{"compound": "InGaZnO4 in a low-density amorphous state at 5.24 g/cm³", "system": "Zn atom (neighbours O at 1.86, 2.06 and 2.08 Å; H at 1.59 Å; nearest metal In at 2.96 Å; 1.59 Å from the defect) at interstitial H (charge -1; as H on metal; nearest metals Zn at 1.6 Å, Zn at 1.7 Å, In at 3.3 Å, Zn at 3.4 Å and Zn at 3.4 Å)", "method": "HSE06 ΔSCF on r²SCAN geometries", "remark": "not checked against measurements; a learned potential made the glass; usually not the lowest form at this charge; without the cell's charged background, about 0.2 eV higher per unit of positive charge", "XPS chemical shift ΔEb of the Zn 2p level relative to its mean in the defect-free film [eV]": -0.05}